First-principles data

Within r2SCAN meta-GGA, Heusler ScPd$_{2}$Al is found to have a free-carrier plasma energy without interband screening of 5.94 eV, a lowest plasmon energy of 12.77 eV, a −Re(ε)/Im(ε) at a wavelength of 633 nm of 1.0, a solar energy absorption of an opaque layer of 38 %, a fraction of daylight transmitted by a 10-nm-thick film of 55 % and an average interband ε₂ between 800 and 2500 nm of 24.

C$_{20}$H$_{24}$N$_{2}$O$_{6}$ (P$\bar{1}$) was studied in r²SCAN+rVV10, where its electron density-of-states effective mass equals 4.0 m_0, its CB effective density of states at 300 K equals 2e+20 per cm³, its energy separation to the next conduction band equals 1.13 eV, its effective mass of a hole (m*$_{h}$) equals 2.6 m_0, its hole density-of-states effective mass equals 5.0 m_0 and its effective valence band density of states (300 K) equals 2.8e+20 per cm³.

Within r2SCAN meta-GGA, SrAl$_{5}$ (P6/mmm) is found to have an interband part of Im ε(ω) at a photon energy of 0.5 eV of 77, an interband part of Im ε(ω) at a photon energy of 0.75 eV of 81, an interband part of Im ε(ω) at a photon energy of 1 eV of 50, an interband part of Im ε(ω) at a photon energy of 1.25 eV of 27, an interband part of Im ε(ω) at a photon energy of 1.5 eV of 26 and an interband part of Im ε(ω) at a photon energy of 2 eV of 27.

Within r2SCAN meta-GGA, CaMg$_{9}$Ag$_{2}$ (I4$_{1}$/amd) is found to have a formation energy per atom of -0.10 eV/atom.

Within r2SCAN meta-GGA, Na$_{3}$Cr$_{3}$NbS$_{8}$ (R$\bar{3}$m) is found to have a magnetic moment on the chromium atom of 2.71 μB and a magnetic moment on the niobium atom of -0.53 μB.

Within r2SCAN meta-GGA, Ca$_{3}$Ni$_{2}$Sn$_{4}$ (C2/m) is found to have a λ at the reflectance dip of 530 nm and a R$_{min}$ at the reflectivity dip of 42 %.

Within HSE06 hybrid DFT, Cu$_{2}$Fe$_{3}$Nb(PO$_{4}$)$_{6}$ (P1) is found to have a calculated E$_{gap}$ of 2.95 eV.

Rb4CdBr6 (R-3c) was studied in r²SCAN+rVV10, where its B/G ratio equals 1.77, its longitudinal wave velocity equals 2.73 km s⁻¹, its v$_{t}$ equals 1.55 km s⁻¹, its mean sound speed equals 1.72 km s⁻¹, its Debye temperature θ$_{D}$ equals 156 K and its minimum lattice thermal conductivity κ$_{min}$ equals 0.30 W/(m·K).

La$_{2}$Pd$_{3}$ZnSb$_{4}$ (P$\bar{4}$m2) was studied in r2SCAN meta-GGA, where its nearest-neighbour bond length d(Pd–Sb) equals 2.60 Å, its nearest-neighbour bond length d(Zn–Sb) equals 2.72 Å and its nearest-neighbour bond length d(La–Sb) equals 3.45 Å.

C$_{22}$H$_{24}$O$_{16}$Pr$_{2}$ (P$\bar{1}$) was studied in r²SCAN+rVV10, where its a-axis hole mass m$_{h}$,a equals 2.9 m_0 and its hole effective mass at 19° from [101] equals 38 m_0.

Within r²SCAN shifted to the HSE06 gap, calcium vanadate fluorapatite (Ca$_{5}$V$_{3}$O$_{12}$F) is found to have a n$_{o}$(589 nm) of 1.93 and a refractive index along the c axis at 589 nm of 1.92.

Within r2SCAN meta-GGA, Tl$_{3}$TiOF$_{5}$ (P1) is found to have a mean atoms-in-molecules (AIM) basin volume for Tl of 29.1 Å3, a mean atoms-in-molecules (AIM) basin volume for Ti of 6.8 Å3, a mean atoms-in-molecules (AIM) basin volume for O of 15.6 Å3 and a mean atoms-in-molecules (AIM) basin volume for F of 14.7 Å3.

Within r²SCAN+rVV10, CaMo$_{6}$Te$_{6}$ (P$\bar{6}$) is found to have a mean atoms-in-molecules (AIM) basin volume for Ca of 15.1 Å3, a mean atoms-in-molecules (AIM) basin volume for Mo of 15.3 Å3 and a mean atoms-in-molecules (AIM) basin volume for Te of 36.7 Å3.

Within r²SCAN+rVV10, NpOAt (P4/nmm) is found to have an electron density-of-states effective mass of 11 m_0, a CB effective density of states at 300 K of 8.8e+20 per cm³, an energy separation to the next conduction band of the same spin of 0.02 eV, an effective mass of a hole (m*$_{h}$) of 9.6 m_0, a hole density-of-states effective mass of 15 m_0 and an effective valence band density of states (300 K) of 1.5e+21 per cm³.

CdThMo3O12 (P63/m) was studied in r2SCAN meta-GGA, where its principal EFG component V$_{zz}$ at the Cd site equals -5.91 ×10²¹ V/m², its asymmetry parameter of the electric field gradient at Cd equals 0.00, its principal EFG component V$_{zz}$ at the Th site equals -7.04 ×10²¹ V/m², its asymmetry parameter of the electric field gradient at Th equals 0.00, its Th quadrupolar coupling constant C$_{Q}$ (absolute value) equals 529 MHz and its highest NQR transition frequency for Th equals 159 MHz.

Li$_{2}$Cu$_{2}$HfTe$_{4}$ (C2/m) was studied in r²SCAN+rVV10, where its solar energy absorption of an opaque layer equals 66 %, its fraction of daylight transmitted by a 10-nm-thick film equals 42 %, its hyperbolic bandwidth equals 0.08 eV and its average interband ε₂ between 800 and 2500 nm equals 3.1.

Within r²SCAN+U, Li5Mn2Fe3O10 (P-1) is found to have a volume per atom of 9.2 A^3/atom.

Within r2SCAN meta-GGA, Mg$_{2}$RhSi (P6$_{3}$/mmc) is found to have a reflectivity at 450 nm of 55 %, a reflectivity at 550 nm of 56 %, a reflectivity at 633 nm of 51 % and a reflectivity at 650 nm of 51 %.

Cu$_{2}$Au$_{8}$Sn (C2/m) was studied in r2SCAN meta-GGA, where its intraband plasma frequency equals 6.28 eV, its rms electron group velocity at E$_{F}$ equals 9.68 ×10⁵ m/s, its product of resistivity and mean free path equals 12.7 ×10⁻¹⁶ Ω m², its ω$_{p}$,min equals 6.08 eV, its maximum plasma frequency equals 6.45 eV and its ρλ along the most favorable axis equals 12.2 ×10⁻¹⁶ Ω m².

Within r2SCAN meta-GGA, YbNiAl (P$\bar{6}$2m) is found to have a hyperbolic bandwidth of 0.00 eV and an average interband ε₂ between 800 and 2500 nm of 48.

Within r2SCAN meta-GGA, SrCuGa$_{4}$ (Cmcm) is found to have an average Bader charge of Sr of 1.30 e, an average Bader charge of Cu of -0.50 e and an average Bader charge of Ga of -0.20 e.

NiAuSn$_{4}$ (P2$_{1}$/c) was studied in r2SCAN meta-GGA, where its real part ε$_{1}$ of the complex permittivity for 633 nm light equals -14 and its optical dielectric constant (imaginary part, 633 nm) equals 33.

ScTiNb (P4/nmm) was studied in r2SCAN meta-GGA (remark: metallic, and in good metals electrons carry most of the heat), where its B/G ratio equals 2.29, its longitudinal wave velocity equals 5.21 km s⁻¹, its v$_{t}$ equals 2.74 km s⁻¹, its mean sound speed equals 3.06 km s⁻¹, its Debye temperature θ$_{D}$ equals 334 K and its minimum lattice thermal conductivity κ$_{min}$ equals 0.80 W/(m·K).

Within r2SCAN meta-GGA, Ti$_{2}$RuAl$_{3}$ (P6$_{3}$/mmc) is found to have a compression modulus of 150 GPa.